Relaxed structures from a DFT study of N2 adsorbed on Ir(111) precovered with 1.9 (Cp) per nm²

They can include metastable forms and reference structures, such as a clean host or a free molecule. Learned potentials proposed many of the starting structures, and made any amorphous part.

A slab (C15H15Ir150N2), relaxed in rev-vdW-DF2 with the first 100 atoms held:
182
Lattice="13.643 0 0 -6.8215 11.8152 0 0 0 27.5" pbc="T T F"
Ir 1.364 0.788 6
Ir 4.093 0.788 6
Ir 6.821 0.788 6
Ir 9.55 0.788 6
Ir 12.279 0.788 6
Ir 0 3.151 6
Ir 2.729 3.151 6
Ir 5.457 3.151 6
Ir 8.186 3.151 6
Ir 10.914 3.151 6
Ir -1.364 5.514 6
Ir 1.364 5.514 6
Ir 4.093 5.514 6
Ir 6.822 5.514 6
Ir 9.55 5.514 6
Ir -2.729 7.877 6
Ir 0 7.877 6
Ir 2.729 7.877 6
Ir 5.457 7.877 6
Ir 8.186 7.877 6
Ir -4.093 10.24 6
Ir -1.364 10.24 6
Ir 1.364 10.24 6
Ir 4.093 10.24 6
Ir 6.822 10.24 6
Ir 0 0 8.228
Ir 2.729 0 8.228
Ir 5.457 0 8.228
Ir 8.186 0 8.228
Ir 10.914 0 8.228
Ir -1.364 2.363 8.228
Ir 1.364 2.363 8.228
Ir 4.093 2.363 8.228
Ir 6.822 2.363 8.228
Ir 9.55 2.363 8.228
Ir -2.729 4.726 8.228
Ir 0 4.726 8.228
Ir 2.729 4.726 8.228
Ir 5.457 4.726 8.228
Ir 8.186 4.726 8.228
Ir -4.093 7.089 8.228
Ir -1.364 7.089 8.228
Ir 1.364 7.089 8.228
Ir 4.093 7.089 8.228
Ir 6.821 7.089 8.228
Ir -5.457 9.452 8.228
Ir -2.729 9.452 8.228
Ir 0 9.452 8.228
Ir 2.729 9.452 8.228
Ir 5.457 9.452 8.228
Ir 0 1.575 10.456
Ir 2.729 1.575 10.456
Ir 5.457 1.575 10.456
Ir 8.186 1.575 10.456
Ir 10.914 1.575 10.456
Ir -1.364 3.938 10.456
Ir 1.364 3.938 10.456
Ir 4.093 3.938 10.456
Ir 6.822 3.938 10.456
Ir 9.55 3.938 10.456
Ir -2.729 6.301 10.456
Ir 0 6.301 10.456
Ir 2.729 6.301 10.456
Ir 5.457 6.301 10.456
Ir 8.186 6.301 10.456
Ir -4.093 8.665 10.456
Ir -1.364 8.665 10.456
Ir 1.364 8.665 10.456
Ir 4.093 8.665 10.456
Ir 6.821 8.665 10.456
Ir -5.457 11.027 10.456
Ir -2.729 11.027 10.456
Ir 0 11.027 10.456
Ir 2.729 11.027 10.456
Ir 5.457 11.027 10.456
Ir 1.364 0.788 12.684
Ir 4.093 0.788 12.684
Ir 6.821 0.788 12.684
Ir 9.55 0.788 12.684
Ir 12.279 0.788 12.684
Ir 0 3.151 12.684
Ir 2.729 3.151 12.684
Ir 5.457 3.151 12.684
Ir 8.186 3.151 12.684
Ir 10.914 3.151 12.684
Ir -1.364 5.514 12.684
Ir 1.364 5.514 12.684
Ir 4.093 5.514 12.684
Ir 6.822 5.514 12.684
Ir 9.55 5.514 12.684
Ir -2.729 7.877 12.684
Ir 0 7.877 12.684
Ir 2.729 7.877 12.684
Ir 5.457 7.877 12.684
Ir 8.186 7.877 12.684
Ir -4.093 10.24 12.684
Ir -1.364 10.24 12.684
Ir 1.364 10.24 12.684
Ir 4.093 10.24 12.684
Ir 6.822 10.24 12.684
Ir 0.001 0.006 14.9
Ir 2.736 0.014 14.912
Ir 8.182 0.003 14.909
Ir -1.358 2.361 14.9
Ir 1.369 2.364 14.909
Ir 4.081 2.353 14.908
Ir 6.837 2.354 14.904
Ir 9.536 2.361 14.915
Ir -2.722 4.74 14.913
Ir 0.014 4.721 14.907
Ir 2.718 4.716 14.9
Ir 5.457 4.724 14.89
Ir 8.196 4.731 14.894
Ir -4.088 7.091 14.911
Ir -1.38 7.081 14.907
Ir 1.367 7.09 14.888
Ir 4.095 7.102 14.908
Ir 6.829 7.093 14.897
Ir -2.738 9.444 14.906
Ir 5.445 9.447 14.913
Ir -5.441 9.451 14.914
Ir -0.007 9.468 14.915
Ir 2.741 9.457 14.929
Ir -1.349 11.807 14.909
Ir 4.089 11.811 14.897
Ir 5.444 1.59 17.042
Ir -1.376 3.946 17.049
Ir 4.128 3.96 17.041
Ir 6.812 8.68 17.047
Ir 10.937 1.587 17.052
Ir 9.556 3.929 17.056
Ir 6.81 3.957 17.063
Ir 0.017 6.307 17.065
Ir 2.713 6.305 17.066
Ir 5.465 6.276 17.063
Ir 8.157 6.287 17.14
Ir 1.343 8.618 17.051
Ir -1.347 8.671 17.052
Ir -5.458 11.014 17.053
Ir -2.731 11.031 17.062
Ir 2.748 11.047 17.128
Ir 5.465 11.042 17.068
Ir -0.027 1.563 17.157
Ir 2.745 1.558 17.276
Ir 8.188 1.608 17.272
Ir 1.357 3.964 17.269
Ir -2.713 6.282 17.28
Ir -4.104 8.69 17.274
Ir 4.099 8.654 17.27
Ir -0.014 11.009 17.272
C 0.491 1.865 19.199
C 8.652 6.578 19.192
N 4.126 8.597 19.169
C 2.259 11.342 19.187
C 8.857 1.003 19.27
C 1.871 1.293 19.278
C 7.446 1.278 19.311
C 2.837 2.359 19.314
C 0.687 3.346 19.275
C 2.092 3.649 19.312
C 10.031 6.006 19.276
C -2.645 7.069 19.32
C 8.847 8.059 19.272
C -3.39 8.361 19.316
C 0.892 10.742 19.27
C -0.095 11.787 19.314
H 2.051 0.297 19.684
H 9.618 1.671 19.677
H 7.008 2.177 19.748
H -0.084 4.005 19.676
H 2.516 4.556 19.745
H 10.211 5.006 19.676
H 8.071 8.714 19.671
H 0.734 9.739 19.67
H -0.278 1.42 19.843
H 3.831 2.278 19.755
H 7.875 6.134 19.826
H -1.653 6.983 19.764
H -2.97 9.262 19.764
H 3.038 10.922 19.831
H -1.082 11.681 19.765
N 4.135 8.566 20.294

A slab (C15H15Ir150N2), relaxed in rev-vdW-DF2 with the first 100 atoms held:
182
Lattice="13.643 0 0 -6.8215 11.8152 0 0 0 27.5" pbc="T T F"
Ir 1.364 0.788 6
Ir 4.093 0.788 6
Ir 6.821 0.788 6
Ir 9.55 0.788 6
Ir 12.279 0.788 6
Ir 0 3.151 6
Ir 2.729 3.151 6
Ir 5.457 3.151 6
Ir 8.186 3.151 6
Ir 10.914 3.151 6
Ir -1.364 5.514 6
Ir 1.364 5.514 6
Ir 4.093 5.514 6
Ir 6.822 5.514 6
Ir 9.55 5.514 6
Ir -2.729 7.877 6
Ir 0 7.877 6
Ir 2.729 7.877 6
Ir 5.457 7.877 6
Ir 8.186 7.877 6
Ir -4.093 10.24 6
Ir -1.364 10.24 6
Ir 1.364 10.24 6
Ir 4.093 10.24 6
Ir 6.822 10.24 6
Ir 0 0 8.228
Ir 2.729 0 8.228
Ir 5.457 0 8.228
Ir 8.186 0 8.228
Ir 10.914 0 8.228
Ir -1.364 2.363 8.228
Ir 1.364 2.363 8.228
Ir 4.093 2.363 8.228
Ir 6.822 2.363 8.228
Ir 9.55 2.363 8.228
Ir -2.729 4.726 8.228
Ir 0 4.726 8.228
Ir 2.729 4.726 8.228
Ir 5.457 4.726 8.228
Ir 8.186 4.726 8.228
Ir -4.093 7.089 8.228
Ir -1.364 7.089 8.228
Ir 1.364 7.089 8.228
Ir 4.093 7.089 8.228
Ir 6.821 7.089 8.228
Ir -5.457 9.452 8.228
Ir -2.729 9.452 8.228
Ir 0 9.452 8.228
Ir 2.729 9.452 8.228
Ir 5.457 9.452 8.228
Ir 0 1.575 10.456
Ir 2.729 1.575 10.456
Ir 5.457 1.575 10.456
Ir 8.186 1.575 10.456
Ir 10.914 1.575 10.456
Ir -1.364 3.938 10.456
Ir 1.364 3.938 10.456
Ir 4.093 3.938 10.456
Ir 6.822 3.938 10.456
Ir 9.55 3.938 10.456
Ir -2.729 6.301 10.456
Ir 0 6.301 10.456
Ir 2.729 6.301 10.456
Ir 5.457 6.301 10.456
Ir 8.186 6.301 10.456
Ir -4.093 8.665 10.456
Ir -1.364 8.665 10.456
Ir 1.364 8.665 10.456
Ir 4.093 8.665 10.456
Ir 6.821 8.665 10.456
Ir -5.457 11.027 10.456
Ir -2.729 11.027 10.456
Ir 0 11.027 10.456
Ir 2.729 11.027 10.456
Ir 5.457 11.027 10.456
Ir 1.364 0.788 12.684
Ir 4.093 0.788 12.684
Ir 6.821 0.788 12.684
Ir 9.55 0.788 12.684
Ir 12.279 0.788 12.684
Ir 0 3.151 12.684
Ir 2.729 3.151 12.684
Ir 5.457 3.151 12.684
Ir 8.186 3.151 12.684
Ir 10.914 3.151 12.684
Ir -1.364 5.514 12.684
Ir 1.364 5.514 12.684
Ir 4.093 5.514 12.684
Ir 6.822 5.514 12.684
Ir 9.55 5.514 12.684
Ir -2.729 7.877 12.684
Ir 0 7.877 12.684
Ir 2.729 7.877 12.684
Ir 5.457 7.877 12.684
Ir 8.186 7.877 12.684
Ir -4.093 10.24 12.684
Ir -1.364 10.24 12.684
Ir 1.364 10.24 12.684
Ir 4.093 10.24 12.684
Ir 6.822 10.24 12.684
Ir 2.727 0.001 14.887
Ir 5.457 0.021 14.91
Ir 8.192 0.011 14.901
Ir 10.919 0.009 14.929
Ir 1.364 2.381 14.914
Ir 4.104 2.359 14.895
Ir 6.818 2.367 14.909
Ir 9.556 2.354 14.931
Ir 12.271 2.361 14.928
Ir -2.721 4.715 14.902
Ir 0.006 4.726 14.909
Ir 2.716 4.719 14.909
Ir 5.471 4.72 14.909
Ir 8.171 4.718 14.915
Ir -1.344 7.08 14.909
Ir 1.359 7.081 14.893
Ir 4.091 7.103 14.909
Ir 6.819 7.099 14.895
Ir 9.55 7.086 14.887
Ir 2.744 9.443 14.915
Ir 5.456 9.449 14.909
Ir 8.169 9.44 14.909
Ir -2.728 9.452 14.891
Ir 0.003 9.453 14.887
Ir 6.81 11.814 14.903
Ir 4.08 3.945 17.037
Ir 2.739 6.308 17.041
Ir 5.454 6.287 17.037
Ir 0.035 1.544 17.056
Ir 8.173 1.55 17.133
Ir 2.723 1.552 17.061
Ir -1.379 3.962 17.136
Ir 9.561 3.985 17.053
Ir -2.754 6.328 17.05
Ir 8.212 6.314 17.065
Ir -4.075 8.661 17.072
Ir -1.371 8.683 17.073
Ir 1.342 8.682 17.066
Ir -5.421 11.037 17.052
Ir -2.744 11.011 17.076
Ir -0.01 10.992 17.052
Ir 2.683 11.014 17.053
Ir 5.483 11.028 17.134
Ir 5.428 1.552 17.265
Ir 10.912 1.576 17.257
Ir 1.383 3.916 17.276
Ir 6.828 3.969 17.273
Ir -0.006 6.34 17.264
Ir 4.065 8.659 17.273
Ir 6.854 8.653 17.267
N 10.915 1.578 19.147
C 7.66 1.836 19.188
C -0.878 4.267 19.191
C 5.496 10.446 19.19
C 6.272 1.287 19.268
C 5.326 2.369 19.306
C 7.493 3.32 19.268
C 6.091 3.647 19.308
C 0.489 3.668 19.273
C 1.475 4.715 19.311
C -0.657 5.744 19.269
C 0.753 6.019 19.306
C 4.713 8.181 19.31
C 6.203 8.158 19.308
C 6.665 9.519 19.271
C 4.294 9.558 19.27
H 6.073 0.294 19.673
H 4.328 2.292 19.741
H 0.651 2.668 19.681
H 8.276 3.961 19.677
H -1.416 6.414 19.674
H 1.188 6.921 19.738
H 6.768 7.332 19.741
H 7.625 9.843 19.674
H 3.347 9.915 19.678
H 8.409 1.376 19.841
H -1.652 3.851 19.845
H 2.464 4.612 19.759
H 5.686 4.555 19.759
H 4.13 7.376 19.759
H 5.519 11.324 19.844
N 10.915 1.581 20.275

A slab (C15H15Ir150N2), relaxed in rev-vdW-DF2 with the first 100 atoms held:
182
Lattice="13.643 0 0 -6.8215 11.8152 0 0 0 27.5" pbc="T T F"
Ir 1.364 0.788 6
Ir 4.093 0.788 6
Ir 6.821 0.788 6
Ir 9.55 0.788 6
Ir 12.279 0.788 6
Ir 0 3.151 6
Ir 2.729 3.151 6
Ir 5.457 3.151 6
Ir 8.186 3.151 6
Ir 10.914 3.151 6
Ir -1.364 5.514 6
Ir 1.364 5.514 6
Ir 4.093 5.514 6
Ir 6.822 5.514 6
Ir 9.55 5.514 6
Ir -2.729 7.877 6
Ir 0 7.877 6
Ir 2.729 7.877 6
Ir 5.457 7.877 6
Ir 8.186 7.877 6
Ir -4.093 10.24 6
Ir -1.364 10.24 6
Ir 1.364 10.24 6
Ir 4.093 10.24 6
Ir 6.822 10.24 6
Ir 0 0 8.228
Ir 2.729 0 8.228
Ir 5.457 0 8.228
Ir 8.186 0 8.228
Ir 10.914 0 8.228
Ir -1.364 2.363 8.228
Ir 1.364 2.363 8.228
Ir 4.093 2.363 8.228
Ir 6.822 2.363 8.228
Ir 9.55 2.363 8.228
Ir -2.729 4.726 8.228
Ir 0 4.726 8.228
Ir 2.729 4.726 8.228
Ir 5.457 4.726 8.228
Ir 8.186 4.726 8.228
Ir -4.093 7.089 8.228
Ir -1.364 7.089 8.228
Ir 1.364 7.089 8.228
Ir 4.093 7.089 8.228
Ir 6.821 7.089 8.228
Ir -5.457 9.452 8.228
Ir -2.729 9.452 8.228
Ir 0 9.452 8.228
Ir 2.729 9.452 8.228
Ir 5.457 9.452 8.228
Ir 0 1.575 10.456
Ir 2.729 1.575 10.456
Ir 5.457 1.575 10.456
Ir 8.186 1.575 10.456
Ir 10.914 1.575 10.456
Ir -1.364 3.938 10.456
Ir 1.364 3.938 10.456
Ir 4.093 3.938 10.456
Ir 6.822 3.938 10.456
Ir 9.55 3.938 10.456
Ir -2.729 6.301 10.456
Ir 0 6.301 10.456
Ir 2.729 6.301 10.456
Ir 5.457 6.301 10.456
Ir 8.186 6.301 10.456
Ir -4.093 8.665 10.456
Ir -1.364 8.665 10.456
Ir 1.364 8.665 10.456
Ir 4.093 8.665 10.456
Ir 6.821 8.665 10.456
Ir -5.457 11.027 10.456
Ir -2.729 11.027 10.456
Ir 0 11.027 10.456
Ir 2.729 11.027 10.456
Ir 5.457 11.027 10.456
Ir 1.364 0.788 12.684
Ir 4.093 0.788 12.684
Ir 6.821 0.788 12.684
Ir 9.55 0.788 12.684
Ir 12.279 0.788 12.684
Ir 0 3.151 12.684
Ir 2.729 3.151 12.684
Ir 5.457 3.151 12.684
Ir 8.186 3.151 12.684
Ir 10.914 3.151 12.684
Ir -1.364 5.514 12.684
Ir 1.364 5.514 12.684
Ir 4.093 5.514 12.684
Ir 6.822 5.514 12.684
Ir 9.55 5.514 12.684
Ir -2.729 7.877 12.684
Ir 0 7.877 12.684
Ir 2.729 7.877 12.684
Ir 5.457 7.877 12.684
Ir 8.186 7.877 12.684
Ir -4.093 10.24 12.684
Ir -1.364 10.24 12.684
Ir 1.364 10.24 12.684
Ir 4.093 10.24 12.684
Ir 6.822 10.24 12.684
Ir 0.001 0.01 14.899
Ir 10.914 0.018 14.909
Ir -1.367 2.367 14.908
Ir 1.359 2.359 14.899
Ir 4.096 2.367 14.899
Ir 6.827 2.382 14.915
Ir 9.561 2.356 14.898
Ir -2.716 4.721 14.908
Ir -0.015 4.723 14.914
Ir 2.734 4.722 14.899
Ir 5.461 4.726 14.911
Ir 8.175 4.719 14.907
Ir -4.093 7.1 14.906
Ir -1.36 7.103 14.903
Ir 1.363 7.099 14.907
Ir 4.107 7.083 14.908
Ir 6.814 7.08 14.897
Ir -5.441 9.438 14.913
Ir 0.003 9.431 14.943
Ir 2.719 9.445 14.909
Ir -2.727 9.45 14.911
Ir 5.459 9.453 14.887
Ir -4.087 11.81 14.901
Ir -1.369 11.808 14.902
Ir 1.364 11.812 14.889
Ir 9.536 3.945 17.038
Ir -2.734 6.287 17.042
Ir 2.716 6.297 17.042
Ir 8.195 6.303 17.04
Ir 5.461 1.547 17.057
Ir 0.025 1.56 17.146
Ir 2.725 1.576 17.069
Ir 8.184 1.555 17.065
Ir 4.064 3.921 17.147
Ir 1.385 3.951 17.052
Ir 0.007 6.294 17.065
Ir 4.122 8.68 17.063
Ir 6.8 8.682 17.064
Ir -5.484 11.041 17.051
Ir 2.725 11.039 17.073
Ir 5.455 10.995 17.051
Ir -2.741 11.061 17.141
Ir 0.029 11.064 17.057
Ir 10.897 1.556 17.27
Ir 6.838 3.914 17.275
Ir -1.358 3.965 17.273
Ir 5.446 6.328 17.269
Ir -4.129 8.658 17.271
Ir -1.371 8.664 17.256
Ir 1.385 8.664 17.269
C -0.487 1.861 19.192
C 4.582 4.216 19.193
N 1.497 8.597 19.167
C -2.785 10.481 19.189
C 11.778 1.284 19.272
C 10.81 2.346 19.312
C -0.685 3.342 19.27
C -2.092 3.64 19.312
C 5.964 3.649 19.272
C 6.925 4.719 19.313
C 4.771 5.699 19.272
C 6.175 6.007 19.312
C -3.484 8.192 19.315
C -1.994 8.221 19.316
C -3.954 9.551 19.267
C -1.587 9.598 19.266
H 11.598 0.284 19.669
H 6.15 2.652 19.675
H 0.087 4 19.672
H 3.998 6.354 19.678
H -4.917 9.874 19.667
H -0.641 9.97 19.658
H 0.286 1.418 19.832
H 9.817 2.251 19.753
H 3.813 3.769 19.835
H -2.514 4.542 19.758
H 7.918 4.636 19.756
H 6.588 6.915 19.753
H -4.042 7.365 19.757
H -1.403 7.422 19.765
H -2.799 11.373 19.827
N 1.56 8.549 20.29

A slab (C15H15Ir150N2), relaxed in rev-vdW-DF2 with the first 100 atoms held:
182
Lattice="13.643 0 0 -6.8215 11.8152 0 0 0 27.5" pbc="T T F"
Ir 1.364 0.788 6
Ir 4.093 0.788 6
Ir 6.821 0.788 6
Ir 9.55 0.788 6
Ir 12.279 0.788 6
Ir 0 3.151 6
Ir 2.729 3.151 6
Ir 5.457 3.151 6
Ir 8.186 3.151 6
Ir 10.914 3.151 6
Ir -1.364 5.514 6
Ir 1.364 5.514 6
Ir 4.093 5.514 6
Ir 6.822 5.514 6
Ir 9.55 5.514 6
Ir -2.729 7.877 6
Ir 0 7.877 6
Ir 2.729 7.877 6
Ir 5.457 7.877 6
Ir 8.186 7.877 6
Ir -4.093 10.24 6
Ir -1.364 10.24 6
Ir 1.364 10.24 6
Ir 4.093 10.24 6
Ir 6.822 10.24 6
Ir 0 0 8.228
Ir 2.729 0 8.228
Ir 5.457 0 8.228
Ir 8.186 0 8.228
Ir 10.914 0 8.228
Ir -1.364 2.363 8.228
Ir 1.364 2.363 8.228
Ir 4.093 2.363 8.228
Ir 6.822 2.363 8.228
Ir 9.55 2.363 8.228
Ir -2.729 4.726 8.228
Ir 0 4.726 8.228
Ir 2.729 4.726 8.228
Ir 5.457 4.726 8.228
Ir 8.186 4.726 8.228
Ir -4.093 7.089 8.228
Ir -1.364 7.089 8.228
Ir 1.364 7.089 8.228
Ir 4.093 7.089 8.228
Ir 6.821 7.089 8.228
Ir -5.457 9.452 8.228
Ir -2.729 9.452 8.228
Ir 0 9.452 8.228
Ir 2.729 9.452 8.228
Ir 5.457 9.452 8.228
Ir 0 1.575 10.456
Ir 2.729 1.575 10.456
Ir 5.457 1.575 10.456
Ir 8.186 1.575 10.456
Ir 10.914 1.575 10.456
Ir -1.364 3.938 10.456
Ir 1.364 3.938 10.456
Ir 4.093 3.938 10.456
Ir 6.822 3.938 10.456
Ir 9.55 3.938 10.456
Ir -2.729 6.301 10.456
Ir 0 6.301 10.456
Ir 2.729 6.301 10.456
Ir 5.457 6.301 10.456
Ir 8.186 6.301 10.456
Ir -4.093 8.665 10.456
Ir -1.364 8.665 10.456
Ir 1.364 8.665 10.456
Ir 4.093 8.665 10.456
Ir 6.821 8.665 10.456
Ir -5.457 11.027 10.456
Ir -2.729 11.027 10.456
Ir 0 11.027 10.456
Ir 2.729 11.027 10.456
Ir 5.457 11.027 10.456
Ir 1.364 0.788 12.684
Ir 4.093 0.788 12.684
Ir 6.821 0.788 12.684
Ir 9.55 0.788 12.684
Ir 12.279 0.788 12.684
Ir 0 3.151 12.684
Ir 2.729 3.151 12.684
Ir 5.457 3.151 12.684
Ir 8.186 3.151 12.684
Ir 10.914 3.151 12.684
Ir -1.364 5.514 12.684
Ir 1.364 5.514 12.684
Ir 4.093 5.514 12.684
Ir 6.822 5.514 12.684
Ir 9.55 5.514 12.684
Ir -2.729 7.877 12.684
Ir 0 7.877 12.684
Ir 2.729 7.877 12.684
Ir 5.457 7.877 12.684
Ir 8.186 7.877 12.684
Ir -4.093 10.24 12.684
Ir -1.364 10.24 12.684
Ir 1.364 10.24 12.684
Ir 4.093 10.24 12.684
Ir 6.822 10.24 12.684
Ir -0.005 0.017 14.905
Ir 2.729 -0.001 14.88
Ir 5.455 0.014 14.908
Ir 8.191 0.011 14.897
Ir 10.914 0.023 14.904
Ir 1.35 2.353 14.911
Ir 4.111 2.356 14.905
Ir 6.822 2.366 14.912
Ir 9.55 2.354 14.93
Ir 12.276 2.361 14.913
Ir -2.724 4.733 14.927
Ir -0.012 4.719 14.896
Ir 2.728 4.722 14.895
Ir 5.485 4.713 14.908
Ir 8.184 4.727 14.926
Ir -4.088 7.088 14.913
Ir -1.38 7.076 14.906
Ir 1.358 7.105 14.909
Ir 4.095 7.086 14.888
Ir 6.837 7.077 14.898
Ir -5.439 9.445 14.912
Ir -2.738 9.443 14.9
Ir 0.005 9.447 14.914
Ir 2.713 9.449 14.911
Ir 5.458 9.457 14.896
Ir 9.55 3.939 17.031
Ir 4.063 3.963 17.042
Ir -1.355 8.678 17.039
Ir 6.784 8.681 17.049
Ir -0.007 11.011 17.046
Ir 5.451 10.988 17.045
Ir 8.18 1.548 17.143
Ir 2.725 1.557 17.062
Ir -1.343 3.951 17.14
Ir 1.399 3.961 17.053
Ir 0.013 6.285 17.063
Ir 2.743 6.291 17.07
Ir 5.443 6.323 17.064
Ir 8.163 6.318 17.143
Ir 4.111 8.654 17.071
Ir -5.442 11.04 17.062
Ir -2.75 11.04 17.066
Ir 2.726 11.026 17.064
Ir 5.419 1.548 17.275
Ir 0.041 1.566 17.275
Ir 10.905 1.561 17.271
Ir 6.808 3.956 17.275
Ir -2.711 6.305 17.275
Ir -4.109 8.71 17.274
Ir 1.363 8.666 17.271
C 7.66 1.833 19.194
C -1.332 3.358 19.192
C 8.672 6.625 19.194
N 1.342 8.663 19.176
C -0.584 1.082 19.313
C 11.57 1.075 19.308
C 6.278 1.266 19.275
C 5.315 2.333 19.312
C 11.127 2.444 19.266
C -0.147 2.451 19.274
C 7.466 3.316 19.269
C 6.06 3.623 19.308
C 10.054 6.054 19.27
C -2.623 7.119 19.312
C 8.868 8.106 19.274
C -3.37 8.408 19.314
H -0.009 0.262 19.745
H 6.095 0.267 19.675
H 11.001 0.256 19.749
H 4.318 2.248 19.746
H 0.808 2.796 19.672
H 10.179 2.77 19.693
H 8.226 3.97 19.696
H 10.242 5.069 19.696
H 8.093 8.762 19.673
H -2.947 9.315 19.747
H 8.416 1.379 19.847
H -1.322 4.24 19.846
H 5.638 4.527 19.75
H 7.902 6.195 19.847
H -1.631 7.033 19.758
N 1.32 8.659 20.3

A slab (C15H15Ir150), relaxed in rev-vdW-DF2 with the first 100 atoms held:
180
Lattice="13.643 0 0 -6.8215 11.8152 0 0 0 27.5" pbc="T T F"
Ir 1.364 0.788 6
Ir 4.093 0.788 6
Ir 6.821 0.788 6
Ir 9.55 0.788 6
Ir 12.279 0.788 6
Ir 0 3.151 6
Ir 2.729 3.151 6
Ir 5.457 3.151 6
Ir 8.186 3.151 6
Ir 10.914 3.151 6
Ir -1.364 5.514 6
Ir 1.364 5.514 6
Ir 4.093 5.514 6
Ir 6.822 5.514 6
Ir 9.55 5.514 6
Ir -2.729 7.877 6
Ir 0 7.877 6
Ir 2.729 7.877 6
Ir 5.457 7.877 6
Ir 8.186 7.877 6
Ir -4.093 10.24 6
Ir -1.364 10.24 6
Ir 1.364 10.24 6
Ir 4.093 10.24 6
Ir 6.822 10.24 6
Ir 0 0 8.228
Ir 2.729 0 8.228
Ir 5.457 0 8.228
Ir 8.186 0 8.228
Ir 10.914 0 8.228
Ir -1.364 2.363 8.228
Ir 1.364 2.363 8.228
Ir 4.093 2.363 8.228
Ir 6.822 2.363 8.228
Ir 9.55 2.363 8.228
Ir -2.729 4.726 8.228
Ir 0 4.726 8.228
Ir 2.729 4.726 8.228
Ir 5.457 4.726 8.228
Ir 8.186 4.726 8.228
Ir -4.093 7.089 8.228
Ir -1.364 7.089 8.228
Ir 1.364 7.089 8.228
Ir 4.093 7.089 8.228
Ir 6.821 7.089 8.228
Ir -5.457 9.452 8.228
Ir -2.729 9.452 8.228
Ir 0 9.452 8.228
Ir 2.729 9.452 8.228
Ir 5.457 9.452 8.228
Ir 0 1.575 10.456
Ir 2.729 1.575 10.456
Ir 5.457 1.575 10.456
Ir 8.186 1.575 10.456
Ir 10.914 1.575 10.456
Ir -1.364 3.938 10.456
Ir 1.364 3.938 10.456
Ir 4.093 3.938 10.456
Ir 6.822 3.938 10.456
Ir 9.55 3.938 10.456
Ir -2.729 6.301 10.456
Ir 0 6.301 10.456
Ir 2.729 6.301 10.456
Ir 5.457 6.301 10.456
Ir 8.186 6.301 10.456
Ir -4.093 8.665 10.456
Ir -1.364 8.665 10.456
Ir 1.364 8.665 10.456
Ir 4.093 8.665 10.456
Ir 6.821 8.665 10.456
Ir -5.457 11.027 10.456
Ir -2.729 11.027 10.456
Ir 0 11.027 10.456
Ir 2.729 11.027 10.456
Ir 5.457 11.027 10.456
Ir 1.364 0.788 12.684
Ir 4.093 0.788 12.684
Ir 6.821 0.788 12.684
Ir 9.55 0.788 12.684
Ir 12.279 0.788 12.684
Ir 0 3.151 12.684
Ir 2.729 3.151 12.684
Ir 5.457 3.151 12.684
Ir 8.186 3.151 12.684
Ir 10.914 3.151 12.684
Ir -1.364 5.514 12.684
Ir 1.364 5.514 12.684
Ir 4.093 5.514 12.684
Ir 6.822 5.514 12.684
Ir 9.55 5.514 12.684
Ir -2.729 7.877 12.684
Ir 0 7.877 12.684
Ir 2.729 7.877 12.684
Ir 5.457 7.877 12.684
Ir 8.186 7.877 12.684
Ir -4.093 10.24 12.684
Ir -1.364 10.24 12.684
Ir 1.364 10.24 12.684
Ir 4.093 10.24 12.684
Ir 6.822 10.24 12.684
Ir 2.727 0.001 14.892
Ir 5.457 0.019 14.912
Ir 8.186 0.008 14.904
Ir -1.361 2.368 14.903
Ir 1.369 2.381 14.918
Ir 4.105 2.357 14.901
Ir 6.819 2.366 14.913
Ir 9.546 2.361 14.903
Ir -2.723 4.722 14.904
Ir 0.004 4.726 14.913
Ir 2.717 4.72 14.91
Ir 5.469 4.721 14.91
Ir 8.169 4.721 14.918
Ir -1.344 7.08 14.912
Ir 1.358 7.081 14.9
Ir 4.091 7.101 14.909
Ir 6.82 7.101 14.901
Ir 9.55 7.086 14.892
Ir 2.742 9.438 14.918
Ir 5.457 9.449 14.913
Ir 8.17 9.44 14.912
Ir -2.728 9.452 14.893
Ir 0.003 9.452 14.892
Ir 4.097 11.811 14.903
Ir 6.816 11.811 14.904
Ir 4.081 3.945 17.04
Ir 2.739 6.307 17.045
Ir 5.455 6.289 17.041
Ir 0.004 1.548 17.061
Ir 2.726 1.551 17.067
Ir 8.214 1.561 17.147
Ir 10.914 1.575 17.074
Ir -1.392 3.921 17.147
Ir 9.573 3.955 17.058
Ir -2.755 6.323 17.054
Ir 8.21 6.316 17.07
Ir -4.078 8.662 17.077
Ir -1.37 8.681 17.077
Ir 1.342 8.681 17.07
Ir -5.424 11.04 17.056
Ir -2.742 11.013 17.081
Ir -0.006 10.993 17.055
Ir 2.703 11.04 17.056
Ir 5.454 11.057 17.146
Ir 5.44 1.55 17.272
Ir 1.381 3.914 17.275
Ir 6.83 3.968 17.273
Ir -0.014 6.329 17.271
Ir 4.064 8.661 17.274
Ir 6.851 8.665 17.275
C 7.705 1.865 19.19
C -0.876 4.21 19.193
C 5.447 10.471 19.193
C 6.328 1.285 19.273
C 5.357 2.344 19.317
C 7.502 3.346 19.267
C 0.507 3.644 19.272
C 6.094 3.639 19.312
C 1.465 4.717 19.314
C -0.689 5.692 19.274
C 0.713 6.003 19.317
C 4.719 8.188 19.314
C 6.209 8.199 19.319
C 4.267 9.553 19.27
C 6.639 9.57 19.276
H 6.152 0.284 19.668
H 0.696 2.649 19.677
H 8.27 4.007 19.673
H -1.468 6.347 19.667
H 3.31 9.886 19.675
H 7.594 9.919 19.669
H 8.48 1.426 19.83
H 4.366 2.244 19.761
H -1.645 3.76 19.833
H 5.669 4.54 19.758
H 2.459 4.634 19.757
H 1.124 6.911 19.759
H 4.152 7.368 19.758
H 6.792 7.39 19.762
H 5.439 11.361 19.833
